Calculated properties

We ran LAK ΔSCF on r2SCAN geometries on an O atom (bonded to 1 Si at 1.61 Å and 1 Ru at 2.04 Å with an angle of 146°; 2.1 Å from the defect's centre; 2.0 Å into the amorphous SiO2 from the electrode's outer plane) at an O vacancy (3.8 Å into the amorphous SiO2 from the electrode's outer plane) in a stack of amorphous SiO2 between Ru(0001) electrodes with 1.1 more O per nm² (remark: atoms' shifts narrowly missed their lab check; one small model of the interface; the oxide's binding energies are probably too high) and found that its core-level O 1s binding energy (from the Fermi level, calibrated to one measured line) is 529.79 eV. We ran r2SCAN meta-GGA on a Ga atom (neighbours O at 1.88, 1.93 and 1.94 Å; H at 1.54 Å; nearest metal Ga at 2.76 Å; 1.54 Å from the defect) at an O vacancy holding one H (charge 0; as H on metal; the missing O was bonded to 3 Ga; nearest metals Ga at 1.6 Å, Ga at 1.8 Å, Ga at 2.3 Å, Ga at 3.3 Å and Ga at 3.7 Å) in amorphous Ga2O3 (remark: not checked against measurements; a learned potential made the glass; this method's Ga and In couplings were 30 to 70% too small in two measured radicals; the isotropic part lacks core polarization; this form is never the stable one in HSE06) and found that its isotropic ⁶⁹Ga hyperfine coupling is -95.0 MHz, its principal ⁶⁹Ga hyperfine value (smallest in size) is -58.0 MHz, its principal ⁶⁹Ga hyperfine value (middle in size) is -112 MHz and its principal ⁶⁹Ga hyperfine value (largest in size) is -115 MHz. When dissolved Pd in tetragonal Ti2N in No. 136 (element-rich limits at μi = μi(pure element) or where a vacancy formation energy reaches zero, other compounds neglected) is calculated with r2SCAN meta-GGA (remark: this method missed its lab check), the equilibrium activation energy of diffusion by Ti vacancies, from its most stable site (Ti-rich) is 5.62 eV and the equilibrium activation energy of diffusion by Ti vacancies, from its most stable site (N-rich) is 3.41 eV. When the entrance-channel complex of the gas-phase GaF3 + Si2Cl6 → Ga(SiCl3)F2 + SiCl3F silylation (calculated as a singlet) is calculated with r2SCAN-D4//ωB97X-D3(BJ) (remark: not checked against measurements), the enthalpy at 298 K relative to the separated reactants is -53.0 kJ/mol. We ran r2SCAN+rVV10 on the reaction Si-Si + HBr → Si-Br + H-Si of one molecule with one Si-Si bond in a-Si:H (10% H, H12Si108 cell) (at one reaction site screened for a low transition-state energy, with a 2.43 Å bond, first shell of attacked Si: 4 Si, of leaving Si: 4 Si at 94°, 104° and 126° from that bond) (remark: this method missed its lab check on reaction energies; a learned potential made the glass; other bonds change too; some cells of the glass have a lower form) and found that its reaction energy (from the free gas and the empty glass, negative if favourable) is -0.54 eV. When NO coadsorbed with EtCp on Ir(111) (EtCp preadsorbed at 1.9 nm⁻²) (surface cell area 1.61 nm²) is calculated with optB88-vdW//rev-vdW-DF2 (remark: the same calculation in rev-vdW-DF2 missed its lab check on clean surfaces; the layer rearranges into a lower form than its reference; the clean surface's cell may differ in width), the change in adsorption energy from the clean surface (positive if weaker) is -0.10 eV. When fluorine-doped GeO2 in the rutile (P42/mnm) structure (F on 3.12% of O sites, 2.2×10²¹ F atoms per cm³) (periodic dopants in the neutral charge state, lattice vectors of the r2SCAN-relaxed undoped host, spin-orbit effects omitted) is calculated with LAK on r2SCAN geometries (remark: the same calculation in HSE06 missed its lab check), the Fermi level above the valence band edge is 4.289 eV, the rise of the absorption edge is 1.725 eV, the optical effective mass of the electrons is 0.556 m_e and the unscreened plasma energy is 2.36 eV. When the reaction TiCl4 → TiCl3* + Cl* (dissociative adsorption) on clean platinum (111) surface (1.07 nm² surface cell) is calculated with transition-state theory on rev-vdW-DF2//r2SCAN+rVV10 (remark: r2SCAN+rVV10 missed its lab check on barriers; its electronic state is in doubt), the log10 of the rate constant of crossing the barrier in s⁻¹ (from the adsorbed state, 100 °C) is 9.3, the log10 of the rate constant of crossing the barrier in s⁻¹ (from the adsorbed state, 200 °C) is 10.1, the log10 of the rate constant of crossing the barrier in s⁻¹ (from the adsorbed state, 300 °C) is 10.7 and the log10 of the rate constant of crossing the barrier in s⁻¹ (from the adsorbed state, 400 °C) is 11.0. When cation–anion codoped Pca2₁ Hf0.5Zr0.5O2 (Al on 6.25% of cation sites, H on 3.12% of anion sites) (all stresses relaxed to zero, one SQS model Hf15Zr15Al2O62H2, homogeneous (not domain-wall) switching with polar and spacer layers swapped) is calculated with r2SCAN+rVV10 (remark: not checked against measurements; the saddle didn't fully converge; the band's highest image may be no saddle), the switching barrier is 86.1 meV per formula unit. We ran HSE06 ΔSCF on a Ge atom (bonded to 3 Si at 2.39 to 2.72 Å and 1 Ge at 2.43 Å; 2.1 Å from the defect's centre; 7.7 Å into the Si0.75Ge0.25 from the other interface) at a Si vacancy (charge -2; 8.9 Å into the Si0.75Ge0.25 from the interface) in a stack of SiO2/strained-Si0.75Ge0.25(001) (in-plane lattice constant of Si) (remark: atoms' shifts narrowly missed their lab check; one small model of the interface; the alloy is an ordered stand-in) and found that its core-level Ge 2p binding-energy shift (relative to the mean line inside the Si0.75Ge0.25 without the defect) is -1.01 eV. When substitutional Be on the Al site paired with substitutional Zn on the Al site in wurtzite AlN in No. 186 (charge +1, spin 3/2, about Cs symmetry, nucleus: N with 1 Be at 1.77 Å, 2 Al at 1.92 Å and 1 Zn at 2.17 Å, 3.11 Å from the atom with the most spin) is calculated with DD-PBE0 on HSE06 geometries (remark: a lower, rearranged state exists; a state with opposed spins is lower; the ground state is unsure), the isotropic ¹⁴N hyperfine coupling a is 5.38 MHz, the axial ¹⁴N hyperfine coupling b (A∥ = a + 2b) is 9.69 MHz, the quadrupole coupling eQVzz/h of ¹⁴N is 5.65 MHz and the net spin on the atom (in its Voronoi cell) is 0.646 electrons. We ran r2SCAN meta-GGA on an O atom (bonded to 2 In and 1 Ga at 1.85 to 2.05 Å) in amorphous In-Ga oxide (In:Ga = 1:2) (defect-free, quenched sample 3) (remark: such values missed their lab check; a learned potential made the glass) and found that its quadrupole coupling C_Q of ¹⁷O is 2.57 MHz and its field-gradient asymmetry η is 0.33. We ran RPBE//r2SCAN+rVV10 on the reaction Al(CH3)2* + H* → AlCH3* + CH4(g) (elimination from an adsorbed fragment; the group's CH3 leaves with the other site's H) at two bonded surface atoms (Ga-H and N-Al(CH3)2) on otherwise uncovered (10-10) surface of GaN (1.32 nm² surface cell) (remark: not checked against measurements; the surface rearranged as it relaxed) and found that its desorption energy of the gaseous product is -0.15 eV. We ran HSE06 on r2SCAN+rVV10 geometries on a 4-layer stack of WSi2N4 in AbBcBbA BcCaCcB CaAbAaC BcCaCcB stacking (stacking written from the bottom layer up, anion sites capitalized) (remark: not checked against measurements) and found that its share of the conduction band minimum on layer 1 from the bottom is 0.00 %, its share of the conduction band minimum on layer 2 from the bottom is 0.00 %, its share of the conduction band minimum on layer 3 from the bottom is 100 % and its share of the conduction band minimum on layer 4 from the bottom is 0.00 %. When Mg on Ti's site next to interstitial H in tetragonal SrTiO3 in I4/mcm (charge 0, spin 1/2, about C1 symmetry, nucleus: Mg with 6 O at 1.96 to 2.09 Å and 1 H at 2.00 Å, part of the defect, 2.05 Å from the atom with the most spin) is calculated with HSE06 hybrid DFT (remark: this charge is never the stable one; some of the distortion may be the host's own; the isotropic part lacks core polarization), the principal ²⁵Mg hyperfine value (smallest in size) is 1.56 MHz, the principal ²⁵Mg hyperfine value (middle in size) is 2.33 MHz and the principal ²⁵Mg hyperfine value (largest in size) is 2.37 MHz. We ran r2SCAN meta-GGA on an extra Sb atom in amorphous Ta4N (relaxed from the largest voids, mean over sites) (remark: this method missed its lab check; a learned potential made the glass; the glass settled further at some sites; other atoms move most in some hops; single hops understate the barrier to diffusion) and found that its barrier of the easiest single hop is 2.31 eV and its solution energy at the easiest hop's saddle (against bulk Sb) is 2.16 eV. We ran HSE06 hybrid DFT on substitutional Hg on the Si site in 4H-SiC (4H polytype, charge -1, spin 1/2, on the hexagonal site of Si, about C1 symmetry, nucleus: C with 3 Si at 1.84 to 1.85 Å and 1 Hg at 2.22 Å, with the most spin) and found that its isotropic ¹³C hyperfine coupling a is 37.6 MHz, its axial ¹³C hyperfine coupling b (A∥ = a + 2b) is 38.1 MHz, its net spin on the atom (in its Voronoi cell) is 0.394 electrons, its net s spin on the atom (in its PAW sphere) is 0.012 electrons and its net p spin on the atom (in its PAW sphere) is 0.214 electrons. When Pca2₁ HfO2 with 6.25% Sc on cation sites, compensated by vacancies on 1.56% of O sites ((001) thin film, in-plane biaxial strain 0%, one Hf30Sc2O63 quasirandom supercell, homogeneous ferroelectric switching along the polar/spacer layer-exchange path) is calculated with r2SCAN+rVV10, the volume per cation site (at the transition state) is 33.13 Å³ and the computed band gap (at the transition state) is 4.5 eV. We ran HSE06 hybrid DFT on interstitial oxygen near the interface between amorphous Al2O3 and the underlying amorphous InGaZnO4 (distance to interface 2 = 5.0 Å, in a-Al2O3, CN(O) = 1 at q = +2, CN(Al) = 3 at q = -2) (remark: one site in one model; not converged with the cell's size; its depth differs with its charge; this method missed its lab check) and found that its effective correlation energy U (charge +1) is -0.07 eV, its effective correlation energy U (charge 0) is 1.53 eV and its effective correlation energy U (charge -1) is -0.55 eV. We ran rev-vdW-DF2//r2SCAN+rVV10 on the etch step (*N)2Si(OH)2 + H2O(g) → (*N)Si(OH)3 + *NH (H2O breaking the Si-N back bond; once the site has reacted with 1 H2O) on β-Si3N4(10-10) with 4.5 NH2 and 4.5 NH per nm² (1.32 nm² cell) (remark: not checked against measurements) and found that its adsorption energy before reaction (negative if bound) is -0.63 eV, its reaction energy (from the separated reactants to the product) is -0.11 eV and its reaction energy (from the separated reactants to the product, at the best site found) is -0.39 eV. We ran r2SCAN on HSE06 geometries on substitutional Si on the Hf site paired with H in an interstitial position in o-HfO2 in No. 29 (charge 0, spin 1/2, about C1 symmetry, nucleus: Si with 3 O at 1.64 to 1.66 Å and 1 H at 1.88 Å, part of the defect and with the most spin) (remark: this charge is never the stable one; the electron may be partly the host's own) and found that its net spin on the atom (in its Voronoi cell) is 0.389 electrons. We ran PBE0-D3(BJ) on r2SCAN+rVV10 geometries on the reaction Ge-Se + HF → Ge-F + H-Se of one molecule with one Ge-Se bond in a-GeSe2 (single reaction site picked for a low TS: breaking bond 2.44 Å, first shell of attacked Ge 2 Se, first shell of leaving Se 2 Ge, angle at leaving atom 94°) (remark: barely checked against measurements; a learned potential made the glass; probably about 0.2 eV too low, to judge by coupled cluster on molecules; the attacked bond doesn't fully break) and found that its transition-state energy (relative to the free gas and the empty glass) is 0.57 eV and its activation barrier (from the molecule's lowest state beside the bond) is 0.94 eV. We ran HSE06 hybrid DFT on near-interfacial V_O defect with one H atom added, a-Al2O3 on a-SiO2 (at a depth of 5.2 Å in amorphous Al2O3 from interface 1) (remark: one site in one model; shallow levels aren't counted; the passivant doesn't stay bonded at the defect; includes a wider rearrangement of the stack; its depth differs with its charge) and found that its stable charge with the Fermi level at the VBM of amorphous Al2O3 is 3 e and its stable charge with the Fermi level at the CBM of amorphous Al2O3 is -1 e. When the first intermediate in the aqueous cleavage of the Si-N bond of SiF2-NH in the ring SiF2NH(SiH2NH) (a cluster model of silicon nitride) by HF with H3O⁺ (3 further explicit waters, etchant at 1 mol/L, its parts already together, associative path; at this point: adduct) is calculated with B3LYP-D4/C-PCM, the Si-N distance (bond to the leaving group) is 1.710 Å.